Formula & Space group & System & Theory & Remark & Substitutional energy [eV] \\
\hline
NbRh & P4/mmm & Sb substituting for Rh, 1 in 16 & DFT (PBEsol) & doubtful & 0.05 \\
Nb4O5 & P42/nmc & F substituting for O (site 1 of 2), 1 in 20 & DFT (r2SCAN) & - & -0.19 \\